At the Boltzmann equation in r²SCAN+rVV10, with Al's mass set to 69.7 level, GaAlSb2 (space group P-4m2) (temperature: 300, mass of: Al, mass: 69.7) shows a directionally averaged κL at 300 K from the r2SCAN phonon BTE with one element's mass altered of 37.30 W m-1 K-1, a lattice thermal conductivity along the most conductive direction at 300 K (BTE, r2SCAN, atomic mass of one element changed) of 37.52 W m-1 K-1, a lattice thermal conductivity along the least conductive direction at 300 K (BTE, r2SCAN, one element's atomic mass modified) of 36.86 W m-1 K-1, a ratio of κph along the most conductive direction to that along the least conductive at 300 K with one element assigned a different mass (Boltzmann transport, r²SCAN meta-GGA) of 1.02, a mean phonon thermal conductivity of the isotopically pure crystal at 300 K from the Boltzmann transport equation in r2SCAN, with the mass of one element altered of 37.99 W m-1 K-1 and a mean relative phonon linewidth at 300 K (BTE, r2SCAN, one element's mass changed) of 0.50 %.
At the Boltzmann equation in r²SCAN+rVV10, with Nb's mass set to 121.8 level, ilmenite-type NbNaO₃ (temperature: 300, grain: 20, mass of: Nb, mass: 121.8) shows a directionally averaged κL at 300 K from the r2SCAN phonon BTE with one element's mass altered of 5.42 W m-1 K-1, a lattice thermal conductivity along the most conductive direction at 300 K (BTE, r2SCAN, atomic mass of one element changed) of 6.50 W m-1 K-1, a lattice thermal conductivity along the least conductive direction at 300 K (BTE, r2SCAN, one element's atomic mass modified) of 3.28 W m-1 K-1, a ratio of κph along the most conductive direction to that along the least conductive at 300 K with one element assigned a different mass (Boltzmann transport, r²SCAN meta-GGA) of 1.98, a mean phonon thermal conductivity of the isotopically pure crystal at 300 K from the Boltzmann transport equation in r2SCAN, with the mass of one element altered of 5.42 W m-1 K-1 and a mean relative phonon linewidth at 300 K (BTE, r2SCAN, one element's mass changed) of 2.38 %.
At the Boltzmann equation in r²SCAN, with Ba's mass set to 87.6 level, cubic Ba₆HfO₈ (barium hafnium oxide) (space group #225) (temperature: 300, mass of: Ba, mass: 87.6) shows a directionally averaged κL at 300 K from the r2SCAN phonon BTE with one element's mass altered of 2.06 W m-1 K-1, a lattice thermal conductivity along the most conductive direction at 300 K (BTE, r2SCAN, atomic mass of one element changed) of 2.06 W m-1 K-1, a lattice thermal conductivity along the least conductive direction at 300 K (BTE, r2SCAN, one element's atomic mass modified) of 2.06 W m-1 K-1, a ratio of κph along the most conductive direction to that along the least conductive at 300 K with one element assigned a different mass (Boltzmann transport, r²SCAN meta-GGA) of 1.00, a mean phonon thermal conductivity of the isotopically pure crystal at 300 K from the Boltzmann transport equation in r2SCAN, with the mass of one element altered of 2.06 W m-1 K-1 and a mean relative phonon linewidth at 300 K (BTE, r2SCAN, one element's mass changed) of 5.99 %.
At the Boltzmann equation in r²SCAN+rVV10, with Ca's mass set to 24.3 level, tetragonal CaHgCd₂Se₄ (calcium mercury cadmium selenide) (space group #121) (temperature: 300, mass of: Ca, mass: 24.3) shows a directionally averaged κL at 300 K from the r2SCAN phonon BTE with one element's mass altered of 0.62 W m-1 K-1, a lattice thermal conductivity along the most conductive direction at 300 K (BTE, r2SCAN, atomic mass of one element changed) of 0.65 W m-1 K-1, a lattice thermal conductivity along the least conductive direction at 300 K (BTE, r2SCAN, one element's atomic mass modified) of 0.54 W m-1 K-1, a ratio of κph along the most conductive direction to that along the least conductive at 300 K with one element assigned a different mass (Boltzmann transport, r²SCAN meta-GGA) of 1.22, a mean phonon thermal conductivity of the isotopically pure crystal at 300 K from the Boltzmann transport equation in r2SCAN, with the mass of one element altered of 0.62 W m-1 K-1 and a mean relative phonon linewidth at 300 K (BTE, r2SCAN, one element's mass changed) of 4.74 %.
According to Boltzmann equation in r²SCAN+rVV10, with Cu's mass set to 107.9, tetragonal In₃CuP₂Se₂ (space group #115) (temperature: 300, mass of: Cu, mass: 107.9) has a directionally averaged κL at 300 K from the r2SCAN phonon BTE with one element's mass altered of 7.39 W m-1 K-1, a lattice thermal conductivity along the most conductive direction at 300 K (BTE, r2SCAN, atomic mass of one element changed) of 8.64 W m-1 K-1, a lattice thermal conductivity along the least conductive direction at 300 K (BTE, r2SCAN, one element's atomic mass modified) of 4.89 W m-1 K-1, a ratio of κph along the most conductive direction to that along the least conductive at 300 K with one element assigned a different mass (Boltzmann transport, r²SCAN meta-GGA) of 1.77, a mean phonon thermal conductivity of the isotopically pure crystal at 300 K from the Boltzmann transport equation in r2SCAN, with the mass of one element altered of 7.44 W m-1 K-1 and a mean relative phonon linewidth at 300 K (BTE, r2SCAN, one element's mass changed) of 1.91 %.
According to Boltzmann equation in r²SCAN, with Mg's mass set to 207, orthorhombic MgZr₂O₅ (magnesium zirconium oxide) (space group #63) (temperature: 300, mass of: Mg, mass: 207.0) has a directionally averaged κL at 300 K from the r2SCAN phonon BTE with one element's mass altered of 5.92 W m-1 K-1, a lattice thermal conductivity along the most conductive direction at 300 K (BTE, r2SCAN, atomic mass of one element changed) of 6.98 W m-1 K-1, a lattice thermal conductivity along the least conductive direction at 300 K (BTE, r2SCAN, one element's atomic mass modified) of 5.34 W m-1 K-1, a ratio of κph along the most conductive direction to that along the least conductive at 300 K with one element assigned a different mass (Boltzmann transport, r²SCAN meta-GGA) of 1.31, a mean phonon thermal conductivity of the isotopically pure crystal at 300 K from the Boltzmann transport equation in r2SCAN, with the mass of one element altered of 6.01 W m-1 K-1 and a mean relative phonon linewidth at 300 K (BTE, r2SCAN, one element's mass changed) of 2.60 %.
At the Boltzmann equation in r²SCAN, with In's mass set to 69.7 level, wolframite TaInO₄ (space group #13) (temperature: 300, mass of: In, mass: 69.7) shows a directionally averaged κL at 300 K from the r2SCAN phonon BTE with one element's mass altered of 12.42 W m-1 K-1, a lattice thermal conductivity along the most conductive direction at 300 K (BTE, r2SCAN, atomic mass of one element changed) of 15.89 W m-1 K-1, a lattice thermal conductivity along the least conductive direction at 300 K (BTE, r2SCAN, one element's atomic mass modified) of 9.13 W m-1 K-1, a ratio of κph along the most conductive direction to that along the least conductive at 300 K with one element assigned a different mass (Boltzmann transport, r²SCAN meta-GGA) of 1.74, a mean phonon thermal conductivity of the isotopically pure crystal at 300 K from the Boltzmann transport equation in r2SCAN, with the mass of one element altered of 12.43 W m-1 K-1 and a mean relative phonon linewidth at 300 K (BTE, r2SCAN, one element's mass changed) of 1.39 %.
At the Boltzmann equation in r²SCAN, with Ag's mass set to 197 level, tetragonal GdAgTe₂ (gadolinium silver telluride) (space group #113) (temperature: 300, grain: 20, mass of: Ag, mass: 197.0) (remark: without scattering by spins) shows a directionally averaged κL at 300 K from the r2SCAN phonon BTE with one element's mass altered of 0.76 W m-1 K-1, a lattice thermal conductivity along the most conductive direction at 300 K (BTE, r2SCAN, atomic mass of one element changed) of 0.78 W m-1 K-1, a lattice thermal conductivity along the least conductive direction at 300 K (BTE, r2SCAN, one element's atomic mass modified) of 0.72 W m-1 K-1, a ratio of κph along the most conductive direction to that along the least conductive at 300 K with one element assigned a different mass (Boltzmann transport, r²SCAN meta-GGA) of 1.08, a mean phonon thermal conductivity of the isotopically pure crystal at 300 K from the Boltzmann transport equation in r2SCAN, with the mass of one element altered of 0.76 W m-1 K-1 and a BTE-calculated LTC along the a axis at 300 K using r2SCAN with one element assigned a different mass of 0.78 W m-1 K-1.
At the Boltzmann equation in r²SCAN+rVV10, with Li's mass set to 63.5 level, tetragonal LiCuGa₂Te₄ (lithium copper gallium telluride) (space group #82) (temperature: 300, mass of: Li, mass: 63.5) shows a directionally averaged κL at 300 K from the r2SCAN phonon BTE with one element's mass altered of 5.43 W m-1 K-1, a lattice thermal conductivity along the most conductive direction at 300 K (BTE, r2SCAN, atomic mass of one element changed) of 5.57 W m-1 K-1, a lattice thermal conductivity along the least conductive direction at 300 K (BTE, r2SCAN, one element's atomic mass modified) of 5.37 W m-1 K-1, a ratio of κph along the most conductive direction to that along the least conductive at 300 K with one element assigned a different mass (Boltzmann transport, r²SCAN meta-GGA) of 1.04, a mean phonon thermal conductivity of the isotopically pure crystal at 300 K from the Boltzmann transport equation in r2SCAN, with the mass of one element altered of 5.55 W m-1 K-1 and a mean relative phonon linewidth at 300 K (BTE, r2SCAN, one element's mass changed) of 1.40 %.
At the Boltzmann equation in r²SCAN, with S's mass set to 79 level, tetragonal CuBe₂GaS₄ (copper beryllium gallium sulfide) (space group #121) (temperature: 300, mass of: S, mass: 79.0) shows a directionally averaged κL at 300 K from the r2SCAN phonon BTE with one element's mass altered of 20.93 W m-1 K-1, a lattice thermal conductivity along the most conductive direction at 300 K (BTE, r2SCAN, atomic mass of one element changed) of 21.76 W m-1 K-1, a lattice thermal conductivity along the least conductive direction at 300 K (BTE, r2SCAN, one element's atomic mass modified) of 19.25 W m-1 K-1, a ratio of κph along the most conductive direction to that along the least conductive at 300 K with one element assigned a different mass (Boltzmann transport, r²SCAN meta-GGA) of 1.13, a mean phonon thermal conductivity of the isotopically pure crystal at 300 K from the Boltzmann transport equation in r2SCAN, with the mass of one element altered of 21.35 W m-1 K-1 and a mean relative phonon linewidth at 300 K (BTE, r2SCAN, one element's mass changed) of 0.94 %.
According to Boltzmann equation in r²SCAN, with Mg's mass set to 40.1, ilmenite SnMgO₃ (temperature: 300, grain: 20, mass of: Mg, mass: 40.1) has a directionally averaged κL at 300 K from the r2SCAN phonon BTE with one element's mass altered of 12.98 W m-1 K-1, a lattice thermal conductivity along the most conductive direction at 300 K (BTE, r2SCAN, atomic mass of one element changed) of 13.26 W m-1 K-1, a lattice thermal conductivity along the least conductive direction at 300 K (BTE, r2SCAN, one element's atomic mass modified) of 12.40 W m-1 K-1, a ratio of κph along the most conductive direction to that along the least conductive at 300 K with one element assigned a different mass (Boltzmann transport, r²SCAN meta-GGA) of 1.07, a mean phonon thermal conductivity of the isotopically pure crystal at 300 K from the Boltzmann transport equation in r2SCAN, with the mass of one element altered of 13.29 W m-1 K-1 and a mean relative phonon linewidth at 300 K (BTE, r2SCAN, one element's mass changed) of 1.40 %.
At the Boltzmann equation in r²SCAN, with Ga's mass set to 114.8 level, Zn3GaAlO6 (space group R3m) (temperature: 300, mass of: Ga, mass: 114.8) shows a directionally averaged κL at 300 K from the r2SCAN phonon BTE with one element's mass altered of 12.71 W m-1 K-1, a lattice thermal conductivity along the most conductive direction at 300 K (BTE, r2SCAN, atomic mass of one element changed) of 14.62 W m-1 K-1, a lattice thermal conductivity along the least conductive direction at 300 K (BTE, r2SCAN, one element's atomic mass modified) of 8.90 W m-1 K-1, a ratio of κph along the most conductive direction to that along the least conductive at 300 K with one element assigned a different mass (Boltzmann transport, r²SCAN meta-GGA) of 1.64, a mean phonon thermal conductivity of the isotopically pure crystal at 300 K from the Boltzmann transport equation in r2SCAN, with the mass of one element altered of 13.21 W m-1 K-1 and a mean relative phonon linewidth at 300 K (BTE, r2SCAN, one element's mass changed) of 2.01 %.
At the Boltzmann equation in r²SCAN, with Sn's mass set to 47.9 level, ilmenite-type SnMnO₃ (temperature: 300, mass of: Sn, mass: 47.9) (remark: without scattering by spins) shows a directionally averaged κL at 300 K from the r2SCAN phonon BTE with one element's mass altered of 7.85 W m-1 K-1, a lattice thermal conductivity along the most conductive direction at 300 K (BTE, r2SCAN, atomic mass of one element changed) of 8.69 W m-1 K-1, a lattice thermal conductivity along the least conductive direction at 300 K (BTE, r2SCAN, one element's atomic mass modified) of 6.17 W m-1 K-1, a ratio of κph along the most conductive direction to that along the least conductive at 300 K with one element assigned a different mass (Boltzmann transport, r²SCAN meta-GGA) of 1.41, a mean phonon thermal conductivity of the isotopically pure crystal at 300 K from the Boltzmann transport equation in r2SCAN, with the mass of one element altered of 7.87 W m-1 K-1 and a BTE-calculated LTC along the a axis at 300 K using r2SCAN with one element assigned a different mass of 8.69 W m-1 K-1.
According to Boltzmann equation in r²SCAN, with Ga's mass set to 114.8, tetragonal CuGa₅Se₈ (copper gallium selenide) (space group #111) (temperature: 300, mass of: Ga, mass: 114.8) has a directionally averaged κL at 300 K from the r2SCAN phonon BTE with one element's mass altered of 6.53 W m-1 K-1, a lattice thermal conductivity along the most conductive direction at 300 K (BTE, r2SCAN, atomic mass of one element changed) of 7.49 W m-1 K-1, a lattice thermal conductivity along the least conductive direction at 300 K (BTE, r2SCAN, one element's atomic mass modified) of 4.62 W m-1 K-1, a ratio of κph along the most conductive direction to that along the least conductive at 300 K with one element assigned a different mass (Boltzmann transport, r²SCAN meta-GGA) of 1.62, a mean phonon thermal conductivity of the isotopically pure crystal at 300 K from the Boltzmann transport equation in r2SCAN, with the mass of one element altered of 6.69 W m-1 K-1 and a mean relative phonon linewidth at 300 K (BTE, r2SCAN, one element's mass changed) of 0.80 %.
According to Boltzmann equation in r²SCAN, with Li's mass set to 39, LiYSiO4 (space group P21/c) (temperature: 300, mass of: Li, mass: 39.0) has a directionally averaged κL at 300 K from the r2SCAN phonon BTE with one element's mass altered of 4.74 W m-1 K-1, a lattice thermal conductivity along the most conductive direction at 300 K (BTE, r2SCAN, atomic mass of one element changed) of 5.25 W m-1 K-1, a lattice thermal conductivity along the least conductive direction at 300 K (BTE, r2SCAN, one element's atomic mass modified) of 3.92 W m-1 K-1, a ratio of κph along the most conductive direction to that along the least conductive at 300 K with one element assigned a different mass (Boltzmann transport, r²SCAN meta-GGA) of 1.34, a mean phonon thermal conductivity of the isotopically pure crystal at 300 K from the Boltzmann transport equation in r2SCAN, with the mass of one element altered of 4.79 W m-1 K-1 and a mean relative phonon linewidth at 300 K (BTE, r2SCAN, one element's mass changed) of 2.35 %.
At the Boltzmann equation in r²SCAN+rVV10, with Al's mass set to 118.2 level, rhombohedral AlCdSbTe (space group #160) (temperature: 300, mass of: Al, mass: 118.2) shows a directionally averaged κL at 300 K from the r2SCAN phonon BTE with one element's mass altered of 7.02 W m-1 K-1, a lattice thermal conductivity along the most conductive direction at 300 K (BTE, r2SCAN, atomic mass of one element changed) of 7.32 W m-1 K-1, a lattice thermal conductivity along the least conductive direction at 300 K (BTE, r2SCAN, one element's atomic mass modified) of 6.43 W m-1 K-1, a ratio of κph along the most conductive direction to that along the least conductive at 300 K with one element assigned a different mass (Boltzmann transport, r²SCAN meta-GGA) of 1.14, a mean phonon thermal conductivity of the isotopically pure crystal at 300 K from the Boltzmann transport equation in r2SCAN, with the mass of one element altered of 7.11 W m-1 K-1 and a mean relative phonon linewidth at 300 K (BTE, r2SCAN, one element's mass changed) of 1.45 %.